Calculated properties

At the r²SCAN level, TiVMoAl (F4̄3m) shows a mean Bader atomic volume of titanium of 10.7 Å³, a mean Bader atomic volume of vanadium of 12.8 Å³, a mean Bader atomic volume of molybdenum of 21.8 Å³ and a mean Bader atomic volume of aluminum of 15.2 Å³.
At the r²SCAN level, MgNi₆Al₃ (P2₁/m) shows a mean Bader atomic volume of magnesium of 5.2 Å³, a mean Bader atomic volume of nickel of 16.1 Å³ and a mean Bader atomic volume of aluminum of 5.4 Å³.
According to r²SCAN, Zr₂BSe (R3̄m) has a mean Bader atomic volume of zirconium of 13.8 Å³, a mean Bader atomic volume of boron of 17.8 Å³ and a mean Bader atomic volume of selenium of 25.1 Å³.
According to r²SCAN+rVV10, C₁₁H₁₁NO₆ (P1̄) has a mean Bader atomic volume of carbon of 8.2 Å³, a mean Bader atomic volume of hydrogen of 4.5 Å³, a mean Bader atomic volume of oxygen of 17.1 Å³ and a mean Bader atomic volume of nitrogen of 13.3 Å³.
At the r²SCAN level, La₂AuZn (Pmma) shows a mean Bader atomic volume of lanthanum of 24.2 Å³, a mean Bader atomic volume of gold of 31.6 Å³ and a mean Bader atomic volume of zinc of 26.8 Å³.
According to r²SCAN, Hf₇ZrO₁₆ (P1) has a mean Bader atomic volume of hafnium of 9.8 Å³, a mean Bader atomic volume of zirconium of 9.9 Å³ and a mean Bader atomic volume of oxygen of 11.9 Å³.
According to r²SCAN+rVV10, In2Ge3Br8 (C2/m) has a mean Bader atomic volume of indium of 32.2 Å³, a mean Bader atomic volume of germanium of 17.9 Å³ and a mean Bader atomic volume of bromine of 37.1 Å³.
At the r²SCAN level, MgAlB₁₄ (Imma) shows a mean Bader atomic volume of magnesium of 5.7 Å³, a mean Bader atomic volume of aluminum of 3.7 Å³ and a mean Bader atomic volume of boron of 8.1 Å³.
According to r²SCAN, SrAu (Pnma) has a mean Bader atomic volume of strontium of 21.1 Å³ and a mean Bader atomic volume of gold of 37.6 Å³.
According to r²SCAN+rVV10, C₈H₈BrNO (P1̄) has a mean Bader atomic volume of carbon of 10.3 Å³, a mean Bader atomic volume of hydrogen of 5.9 Å³, a mean Bader atomic volume of oxygen of 15.5 Å³, a mean Bader atomic volume of nitrogen of 13.3 Å³ and a mean Bader atomic volume of bromine of 38.1 Å³.
According to r²SCAN+rVV10, Hf₃Te₂ (I4/mmm) has a mean Bader atomic volume of hafnium of 18.9 Å³ and a mean Bader atomic volume of tellurium of 33.5 Å³.
According to r²SCAN+rVV10, Nb2TeSe8 (I422) has a mean Bader atomic volume of niobium of 12.9 Å³, a mean Bader atomic volume of tellurium of 37.1 Å³ and a mean Bader atomic volume of selenium of 28.0 Å³.
According to r²SCAN, ZrIrAs (Imm2) has a mean Bader atomic volume of zirconium of 13.5 Å³, a mean Bader atomic volume of iridium of 21.1 Å³ and a mean Bader atomic volume of arsenic of 17.5 Å³.
According to r²SCAN, ScCrRh₆ (P4/mmm) has a mean Bader atomic volume of scandium of 9.1 Å³, a mean Bader atomic volume of chromium of 9.7 Å³ and a mean Bader atomic volume of rhodium of 15.8 Å³.
At the r²SCAN+U level, Fe₂ScF₉ (P3̄m1) shows a mean Bader atomic volume of iron of 7.2 Å³, a mean Bader atomic volume of scandium of 8.1 Å³ and a mean Bader atomic volume of fluorine of 15.7 Å³.
According to r²SCAN, La₂Pt₄AuP₃ (P4̄m2) has a mean Bader atomic volume of lanthanum of 20.0 Å³, a mean Bader atomic volume of platinum of 20.1 Å³, a mean Bader atomic volume of gold of 19.8 Å³ and a mean Bader atomic volume of phosphorus of 15.8 Å³.
According to r²SCAN, Sr₂LaPt₄Sn₃ (P4̄m2) has a mean Bader atomic volume of strontium of 20.1 Å³, a mean Bader atomic volume of lanthanum of 22.3 Å³, a mean Bader atomic volume of platinum of 29.1 Å³ and a mean Bader atomic volume of tin of 23.1 Å³.
According to r²SCAN, Ac2AgOsO8 (P-1) has a mean Bader atomic volume of silver of 18.2 Å³, a mean Bader atomic volume of actinium of 20.5 Å³, a mean Bader atomic volume of osmium of 9.1 Å³ and a mean Bader atomic volume of oxygen of 12.8 Å³.
At the r²SCAN+rVV10 level, Zn₂PdCl₆ (C2/c) shows a mean Bader atomic volume of zinc of 11.7 Å³, a mean Bader atomic volume of palladium of 20.3 Å³ and a mean Bader atomic volume of chlorine of 27.9 Å³.
According to r²SCAN+U, Rb2PuF6 (P-3m1) has a mean Bader atomic volume of rubidium of 25.5 Å³, a mean Bader atomic volume of plutonium of 16.3 Å³ and a mean Bader atomic volume of fluorine of 16.4 Å³.
According to r²SCAN, La₂Ni₇ (P6₃/mmc) has a mean Bader atomic volume of lanthanum of 19.3 Å³ and a mean Bader atomic volume of nickel of 13.3 Å³.
At the r²SCAN level, Y₆Fe₂Ga (Immm) shows a mean Bader atomic volume of yttrium of 22.0 Å³, a mean Bader atomic volume of iron of 28.5 Å³ and a mean Bader atomic volume of gallium of 40.5 Å³.
At the r²SCAN level, Ca₅Au₂Cd (I4/mcm) shows a mean Bader atomic volume of calcium of 17.5 Å³, a mean Bader atomic volume of gold of 42.0 Å³ and a mean Bader atomic volume of cadmium of 63.1 Å³.
At the r²SCAN+rVV10 level, RaP₃ (P2₁/c) shows a mean Bader atomic volume of radium of 30.7 Å³ and a mean Bader atomic volume of phosphorus of 24.8 Å³.
At the r²SCAN level, Cd3O2S (Cc) shows a mean Bader atomic volume of cadmium of 18.4 Å³, a mean Bader atomic volume of oxygen of 15.0 Å³ and a mean Bader atomic volume of sulfur of 27.7 Å³.
At the r²SCAN level, CoRu₅Ga₆ (Immm) shows a mean Bader atomic volume of cobalt of 12.1 Å³, a mean Bader atomic volume of ruthenium of 16.3 Å³ and a mean Bader atomic volume of gallium of 11.0 Å³.
According to r²SCAN+rVV10, SnBiSb2 (R-3m) has a mean Bader atomic volume of tin of 25.8 Å³, a mean Bader atomic volume of bismuth of 29.9 Å³ and a mean Bader atomic volume of antimony of 32.0 Å³.
At the r²SCAN level, TaNi₅Zn₄ (P4/mmm) shows a mean Bader atomic volume of tantalum of 14.0 Å³, a mean Bader atomic volume of nickel of 12.4 Å³ and a mean Bader atomic volume of zinc of 11.2 Å³.
According to r²SCAN, Ba₂NiP₃ (P2₁/c) has a mean Bader atomic volume of barium of 26.5 Å³, a mean Bader atomic volume of nickel of 17.0 Å³ and a mean Bader atomic volume of phosphorus of 24.9 Å³.
According to r²SCAN+rVV10, CaGd2Po4 (P2/m) has a mean Bader atomic volume of calcium of 15.1 Å³, a mean Bader atomic volume of gadolinium of 19.7 Å³ and a mean Bader atomic volume of polonium of 50.9 Å³.
At the r²SCAN level, BiAsO4 (P21/c) shows a mean Bader atomic volume of bismuth of 16.9 Å³, a mean Bader atomic volume of arsenic of 7.7 Å³ and a mean Bader atomic volume of oxygen of 14.1 Å³.
At the r²SCAN+rVV10 level, Cs2ZnSiTe4 (Fddd) shows a mean Bader atomic volume of cesium of 41.9 Å³, a mean Bader atomic volume of zinc of 16.6 Å³, a mean Bader atomic volume of silicon of 15.3 Å³ and a mean Bader atomic volume of tellurium of 50.0 Å³.